DFT results

Compound & Symmetry & Case & Theory & Remark & Result \\
\hline
full-Heusler MnCo2Al & - & Fe at the Al position (FeAl), 1 out of 8 & GGA-PBEsol & - & DOS within ~0.4 eV of EF 0.626 states/eV per atom; spin polarization near EF 69.30 %; net spin magnetization integrated over the cell 37 μ_B; largest on-site spin moment 2.690 μ_B \\
BaRu2BP & I4mm & neutral Ba vacancy (VBa), 25-atom cell, chemical potentials of the pure elements & r2SCAN+SOC & doubtful: it includes the strain energy of another functional's geometry & defect formation energy 3.37 eV \\
Pb3CdSn3Te7 & P1 & - & r²SCAN & - & lattice parameter a 4.536 Å; unit cell dimension b 7.827 Å; length of lattice vector c 13.62 Å \\
ZrInSn2 & P4/mmm & (110) surface, 8.2 Å film & r²SCAN & - & average nearest-neighbour interatomic distance 2.975 Å; vertical distance between the film's topmost and bottommost nuclei 5.896 Å; minimum atomic pair distance r_min 2.840 Å \\
MgFe3C & Pm-3m & - & r²SCAN & doubtful & B0 143 GPa \\
CdZn3Se2Te2 & R3m & - & GGA-PBEsol & - & B0 53 GPa \\
Ni6Sn4InBi & Amm2 & - & GGA-PBEsol & - & ΔEf -0.23 eV/atom \\
Co6Ga4Sn3Ge & C2 & - & r²SCAN & - & crystal density 8.708 g/cm^3; average nearest-neighbour interatomic distance 2.458 Å; lattice parameter a 5.877 Å; unit cell dimension b 11.71 Å; length of lattice vector c 5.884 Å; conventional unit cell angle β 92.24 ° \\